lanthanum nickel silicide La$_{3}$Ni$_{4}$Si$_{2}$ (C2/m), (010) slab, 4.0 Å slab by DFT (r2SCAN) → surface energy 1.27 J m-2
Ti-Cu-Al compound TiCu$_{3}$Al$_{2}$ (P6$_{3}$/mmc), (10$\bar{1}$0) slab, 7.1 Å slab by DFT (PBEsol) → surface energy 2.02 J m-2
La-Pd-Sn compound La$_{2}$Pd$_{6}$Sn (P$\bar{3}$m1), (10$\bar{1}$1) slab, 7.7 Å slab by TM (remark: doubtful: it includes the strain energy of another functional's geometry) → surface energy 1.35 J m-2
InGa$_{3}$N$_{2}$As$_{2}$(11$\bar{2}$0) surface (P3m1), 3.6 Å slab by DFT (PBEsol) (remark: doubtful: the cells may differ in a second way, such as a distortion that only some of them made, so their differences needn't come from the stated change) → surface energy 0.04 J m-2
Zr-Co-Sn compound Zr$_{2}$Co$_{2}$Sn (Cmmm), (100) slab, 7.7 Å slab by DFT (LDA) → surface energy 2.20 J m-2
CeFe2P2 (I4/mmm), (100) surface, 3.8 Å film by MACE-MPA-0 (machine-learned potential) → surface energy 1.67 J m-2
Hf3Zr2Mn (Cmmm), (100) surface, 7.3 Å film by rev-vdW-DF2 (remark: doubtful: it includes the strain energy of another functional's geometry) → surface energy 1.90 J m-2
La-Sc-Ga compound LaSc$_{2}$Ga$_{2}$ (I4/mmm), (100) slab, 8.8 Å slab by rMS-RPBEl (remark: doubtful: it includes the strain energy of another functional's geometry) → surface energy 1.19 J m-2
α-GaF$_{3}$(10$\bar{1}$0) surface, 4.3 Å slab by DFT (r2SCAN) (remark: doubtful: the cells may differ in a second way, such as a distortion that only some of them made, so their differences needn't come from the stated change) → surface energy 0.57 J m-2
hafnium titanium bismuth phosphide Hf$_{3}$TiBi$_{2}$P$_{2}$ (P3m1), (11$\bar{2}$0) slab, 9.4 Å slab by r2SCAN+SOC (remark: doubtful: it includes the strain energy of another functional's geometry) → surface energy 1.48 J m-2
Ti-V-Sn compound Ti$_{2}$VSn (P4/mmm), (110) slab, 7.0 Å slab by PET-OMat-S (machine-learned potential) → surface energy 1.49 J m-2
lanthanum rhodium germanide La$_{2}$Rh$_{3}$Ge (P6$_{3}$/mmc), (10$\bar{1}$0) slab, 14.6 Å slab by rev-vdW-DF2 (remark: doubtful: it includes the strain energy of another functional's geometry) → surface energy 1.44 J m-2
Ir-Au-Zn compound IrAu$_{2}$Zn$_{5}$ (I4/mmm), (100) slab, 6.0 Å slab by r2SCAN+SOC (remark: doubtful: it includes the strain energy of another functional's geometry) → surface energy 1.26 J m-2
lead iron tantalum oxide Pb$_{2}$FeTaO$_{6}$ (I4/m), (100) slab, 8.4 Å slab by r2SCAN+rVV10 (remark: not the ground state; doubtful: it includes the strain energy of another functional's geometry) → surface energy 1.34 J m-2
scandium indium aluminum nitride ScInAlN$_{3}$ (C2/c), (010) slab, 14.0 Å slab by DFT (PBEsol) → surface energy 2.24 J m-2
Sr2O5I (C2), (001) surface, 11.3 Å film by DFT (PBEsol) → surface energy 0.50 J m-2